Computed values

[r2SCAN] SrMn3O6 [P-31m]: formation energy = -2.25 eV/atom
[r2SCAN] NiS6Ta3 [P6322]: formation energy = -1.15 eV/atom
[r2SCAN+U] Fe3O4 [Pmma]: formation energy = -1.61 eV/atom; vs observed: Fe3O4 (cubic, Fd-3m): formation enthalpy = -1118 kJ/mol, or -1.655 eV/atom
[r2SCAN] LaMoN2H [P4/mmm]: formation energy = -0.98 eV/atom
[r2SCAN] Cu2Ti [I4/mmm]: formation energy = -0.12 eV/atom
[r2SCAN] half-Heusler BeLiN: formation energy = -0.83 eV/atom
[r2SCAN+U] F4Fe2MnO2 [Pbcn]: formation energy = -2.41 eV/atom
[r2SCAN+rVV10] Rb2MnCl4F2 [I4/mmm]: formation energy = -2.20 eV/atom
[PBE] Cs3TlTeS [Pmn21]: formation energy = -0.89 eV/atom
[r2SCAN] In2Lu6Ni [Immm], ISPIN = 1: formation energy = -0.37 eV/atom
[r2SCAN] naldrettite (Pd2Sb): formation energy = -0.45 eV/atom
[r2SCAN] Cl5CuLi4 [P21/m]: formation energy = -1.75 eV/atom
[r2SCAN+rVV10] Na2LiGdBr6 [R3]: formation energy = -1.89 eV/atom
[r2SCAN] CoNa2O3 [Cmc21]: formation energy = -1.45 eV/atom
[r2SCAN] Ca2FeLiN2 [I-42m]: formation energy = -0.75 eV/atom
[r2SCAN] CsO24W8 [P-4m2]: formation energy = -2.30 eV/atom
[PBE] CaFe3O4 [P42/mmc]: formation energy = -1.48 eV/atom
[r2SCAN] Cu2ScTi [Fm-3m]: formation energy = -0.12 eV/atom
[PBE] La2O9Y4 [C2/m]: formation energy = -3.46 eV/atom
[r2SCAN] KTl [Pm-3m]: formation energy = -0.02 eV/atom; vs observed: KTl (Cmce): formation enthalpy = -13.5 kcal/mol, or -0.293 eV/atom (298 K)
[r2SCAN+U] Pb2NiO4 [P-1]: formation energy = -1.15 eV/atom
[r2SCAN] CaIrZn4 [Cmcm], ISPIN = 1: formation energy = -0.27 eV/atom
[r2SCAN+rVV10] Cl2Sn [R-3]: formation energy = -1.16 eV/atom; vs observed: Cl2Sn (Pnma): formation enthalpy = -325 kJ/mol, or -1.12 eV/atom (298 K)
[r2SCAN] AgCsF6Fe [C2/c]: formation energy = -2.33 eV/atom
[r2SCAN+U] FeMg2MoO6 [P1]: formation energy = -2.30 eV/atom
[r2SCAN+rVV10] I6Po2Pt [P-1]: formation energy = -0.19 eV/atom
[PBE] CaCu2 [Imma]: formation energy = -0.13 eV/atom
[PBE] BiZr3 [Pm-3m]: formation energy = -0.20 eV/atom
[r2SCAN+U] O5V3 [Cmc21]: formation energy = -2.50 eV/atom; vs observed: O5V3 (P2/c): formation enthalpy = -1933 kJ/mol, or -2.5043 eV/atom (298 K)
[r2SCAN] BiMn4Sb3 [Pmm2]: formation energy = -0.18 eV/atom
[r2SCAN+rVV10] Bi2K3La [P21/m]: formation energy = -0.66 eV/atom
[r2SCAN] Sr2ScGaO5 [Ima2]: formation energy = -3.08 eV/atom